| Compound | Symmetry | System | Functional | Remark | Maximum zone-center phonon frequency (no LO-TO splitting) [cm⁻¹] |
|---|---|---|---|---|---|
| BaEuNi4P4 | C2/m | - | PET-OMat-S (machine-learned potential) | without LO-TO splitting | 340 |
| Sn2ZnNi | P-3m1, #164 | at 7.5 GPa | GGA-PBEsol | without LO-TO splitting | 276 |
| BeZrSi | P63/mmc, #194 | (10-10) in-plane biaxial strain of -0.75% | GGA-PBEsol | without LO-TO splitting | 683 |
| KAgI2 (potassium diiodoargentate) | P-3m1, #164 | - | PBE+D4 | without LO-TO splitting | 137 |